Computed values

MgHf2N2 [P-3m1]
functional: r²SCAN
formation energy from the elements: -1.41 eV atom⁻¹

Hg2CdTe2S [Cmc21, orthorhombic]
functional: r²SCAN+rVV10
formation energy from the elements: -0.31 eV atom⁻¹